First-principles data

formula	space group	system	theory	defect electron-phonon coupling strength (Huang-Rhys S)	emission FWHM at room temperature [eV]
HgCs2F4	I4/mmm	O substitutional on F	r2SCAN meta-GGA	41.5	0.60